First-principles data

Task: estimate the HSE06 result for rhombohedral V2Ru3Ir3 [R-3m, #166] (remark: doubtful: the k-mesh, or the interpolation on it, may be too coarse).
Answer: near-Fermi-level density of states (DOS, window half-width ≈ 0.2 eV) 0.645 states/eV per atom

Task: estimate the TM result for Y2Hf2Ir3 [R-3m].
Answer: near-Fermi-level density of states (DOS, window half-width ≈ 0.2 eV) 0.371 states/eV per atom

Q: What does MS0 give for tetragonal Sc2Cu2Ga [P4/mbm, #127] (+2.4% uniaxial strain along [110]) (remark: doubtful)?
A: The near-Fermi-level density of states (DOS, window half-width ≈ 0.2 eV) is 0.662 states/eV per atom.

Task: estimate the MACE-MPA-0 (machine-learned potential) result for RuCo4Cu3 [Pmmm].
Answer: compression modulus 179 GPa

Task: estimate the GW (G₀W₀@r2SCAN) result for rhombohedral MgCd3SeTe3 [R3m, #160].
Answer: calculated band gap 1.93 eV

Task: estimate the PBEsol result for D019 Fe3Ga [P63/mmc].
Answer: lattice parameter along the a axis 5.096 Å, c 4.115 Å, crystal density 8.513 g cm⁻³ and mean nearest-neighbour distance 2.470 Å

Task: estimate the PET-OMat-S (machine-learned potential) result for trigonal Pt2ZnGa2 [P-3m1, #164].
Answer: Hill shear modulus 45.07 GPa, VRH Young's modulus 121.2 GPa, elastic stiffness c11 181.2 GPa, elastic stiffness c12 90.86 GPa, elastic stiffness c13 106.2 GPa and elastic stiffness c33 210.5 GPa

Task: estimate the PBEsol result for rhombohedral Ti4Mo3 [R-3m, #166] (remark: without LO-TO splitting).
Answer: highest optical phonon frequency at Γ 240 cm-1